Formula	Space group	System	observed	Functional	Remark	Result
W₅Ta (110)	C2/m, no. 12	9.0 Å thick film	-	hybrid DFT (HSE06)	doubtful: it includes the strain energy of another functional's geometry	E_surf 4.21 J m⁻²
Mg6SnO8	Fm-3m	Ag substituting for Mg, 1 in 24	-	hybrid DFT (HSE06)	-	calculated width of the largest electronic gap close to EF 2.678 eV; calculated HOMO-LUMO energy gap ΔEHL 1.819 eV; net spin magnetisation per cell 1 μ_B; largest on-site spin moment 0.522 μ_B
Si₂S₃O	C2, no. 5	-	-	DFT (PBEsol)	-	Voigt–Reuss–Hill shear modulus 23.74 GPa; Hill-averaged Young's modulus 56.00 GPa; energy of mixing ΔE_mix (reference states: SiS₂ and SiO₂, both in space group I-42d) 66.46 meV per atom; polycrystalline Poisson's ratio ν (Hill average) 0.180; vL (polycrystal) 5.126 km s⁻¹; shear sound speed (polycrystalline) 3.203 km s⁻¹
RuTi₂	Cmcm, no. 63	-	-	DFT (PBEsol)	-	heat of formation -0.53 eV atom⁻¹
CdGeP₂ chalcopyrite	-	substitutional Fe impurity at the Cd site, 1-in-8 replacement	-	hybrid DFT (HSE06)	-	unit-cell edge length a 5.737 Å; unit-cell parameter c 10.80 Å; average bond length at the dopant site (4 nearest neighbors) 2.442 Å; volumetric strain based on volume per atom -1.266 %
In₂Ti₅Sb	I4/mmm, no. 139	neutral vacancy on the Sb sublattice, supercell of 32 atoms	-	hybrid DFT (HSE06)	-	DOS within ~0.4 eV of EF 0.675 states/eV per atom
Ni3Cu	Cmmm	neutral Ni vacancy (next to 4 Cu and 8 Ni), 32-atom cell, Ni-rich	-	DFT (PBEsol)	-	defect formation enthalpy ΔHf 1.51 eV
Cu₂BaO₂	I4₁/amd, no. 141	substitutional Au impurity at the Cu site, 1-in-12 replacement	-	HISS	-	calculated width of the largest electronic gap close to EF 3.090 eV; calculated HOMO-LUMO energy gap ΔEHL 3.090 eV
PdY₂Ge (100)	P2₁/m, no. 11	10.8 Å thick film	-	optB88-vdW	-	calculated energy band gap 0.00 eV
In₂ZnCaN₂	Imma, no. 74	-	-	DFT (r2SCAN)	doubtful	DOS within ~0.4 eV of EF 0.108 states/eV per atom
MgCa₂Ba	P4mm, no. 99	-	-	DFT (r2SCAN)	-	heat of formation -0.02 eV atom⁻¹
IrY₂Si (010)	Amm2, no. 38	10.3 Å thick film	-	optB88-vdW	doubtful: it includes the strain energy of another functional's geometry	E_surf 1.63 J m⁻²
TiTaPtAl3	Amm2	-	-	HISS	-	DOS within ~0.2 eV of EF 0.254 states/eV per atom
Ba₂Se₃	Cmc2₁, no. 36	-	-	DFT (r2SCAN)	-	calculated width of the largest electronic gap close to EF 1.712 eV; calculated HOMO-LUMO energy gap ΔEHL 1.712 eV
MgZnSi2Sb2As2	C2	-	-	hybrid DFT (HSE06)	-	Debye temperature from elastic constants 304.9 K
ordered Cs₀.₅Rb₀.₅CdSb	P4mm, no. 99	-	-	DFT (PBEsol)	-	V/N 34.4 Å3/atom
GaNiSi₂O₆	R3, no. 146	-	-	PBEsol+DMFT	-	largest long-lived d-shell local moment in the paramagnetic state 0.962 μ_B; maximum short-time (τ = 0) d-shell moment 1.011 μ_B
Ni2Si	P4/nmm	(100) surface, 5.1 Å film	Ni2Si (Pnma): work function = 4.9 eV	MS1	-	E_vac − EF 4.66 eV
Zn₃Hg₂CdS₆	P3m1, no. 156	neutral interstitial Cd, 48 atoms per supercell, pure elements as reference	-	DFT (PBEsol)	-	defect formation enthalpy ΔHf 1.01 eV
AlInO₃	Cmc2₁, no. 36	-	-	HSE06+BSE	-	spectral reflectance at 589 nm 9.582 %; refractive index at a wavelength of 589 nm 1.897
AlSiTe	R-3m	sheet, 1 layer	-	r2SCAN+rVV10	-	ionisation energy 5.12 eV
Ru₄TiSiGe₂	Pmmm, no. 47	-	-	DFT (r2SCAN)	-	crystal density 9.648 g/cm3; mean distance to the closest neighbouring atom 2.569 Å; unit-cell edge length a 3.024 Å; lattice constant b 4.226 Å; unit-cell parameter c 8.424 Å; mean bond length at the Si site for 8-fold coordination 2.568 Å
MgScHf	P4/nmm	(100) surface, 9.5 Å film	-	hybrid DFT (HSE06)	-	calculated energy band gap 0.00 eV
Sn₃Nb₂S₆Se₄	Cm, no. 8	free-standing 2D crystal, 1-layer slab	-	MACE-MPA-0+D3(BJ) (machine-learned potential)	-	cleavage energy Ecl 0.44 J m⁻²
Pt₃NiCaO₈	R-3m, no. 166	neutral vacancy on the O sublattice (next to 1 Ni and 2 Pt), supercell of 26 atoms	-	r2SCAN+rVV10	-	net spin magnetisation per cell 4 μ_B; largest on-site spin moment 1.699 μ_B
Sn₂PdMg₂	-	(101) slab, approximately 9 Å thick, indexed in the unit cell of the ordered structure	-	hybrid DFT (HSE06)	-	E_vac − EF 3.77 eV
B2 AlRu	-	substitutional Co impurity at the Ru site, 1-in-16 replacement	-	hybrid DFT (HSE06)	-	DOS within ~0.4 eV of EF 0.532 states/eV per atom
BiGa₄Au₃Sr₂	P-4m2, no. 115	-	-	DFT (PBEsol)	doubtful: it relaxed to a cell whose proportions differ from the given one's by over 8%	DOS within ~0.4 eV of EF 0.377 states/eV per atom
Al₃Ni₂Ti	P4/mmm, no. 123	substitutional Mn impurity at the Ti site, 1-in-4 replacement	-	DFT (PBEsol)	-	unit-cell edge length a 2.842 Å; unit-cell parameter c 9.550 Å; average bond length at the dopant site (12 nearest neighbors) 2.773 Å; volumetric strain based on volume per atom -1.479 %
Nb₂Li₆O₇	P-1, no. 2	substitutional P impurity at the O site (site 3 of 4), with 7.14% phosphorus	-	DFT (r2SCAN)	-	unit-cell edge length a 5.356 Å; lattice constant b 5.347 Å; unit-cell parameter c 6.157 Å; average bond length at the dopant site (6 nearest neighbors) 2.388 Å; volumetric strain based on volume per atom 5.996 %
SnFrBr₃	Pm-3m, no. 221	neutral interstitial Fr, 35 atoms per supercell, pure elements as reference	-	hybrid DFT (HSE06)	doubtful: it includes the strain energy of another functional's geometry	defect formation enthalpy ΔHf 0.51 eV
YCo4Ni8	C2/m	neutral Co vacancy, 26-atom cell, from the pure elements	-	MACE-MPA-0 (machine-learned potential)	-	defect formation enthalpy ΔHf 1.16 eV